Calculated properties

compound & space group & system & theory & remark & result \\
\hline
CsCl-type ruthenium aluminide & - & - & DFT (r2SCAN) & without LO-TO splitting & highest-frequency Γ mode without LO–TO splitting 323 1/cm \\
ordered Mg$_{0.4}$Cd$_{0.6}$S & R3m & +1.5% biaxial (0001) strain at constant perpendicular cell length & DFT (PBEsol) & - & low-frequency dielectric constant 8.7 \\